First-principles data

DD-r2SCAN predicts that Tc on Ti's site in rutile TiO2 (P42/mnm) (net spin 3 μB at charge 0 and 2 μB at charge -1) (remark: depends on the cell's size; such values missed their lab check) has a vertical optical transition energy for electron ionization at q = -1 of 1.29 eV.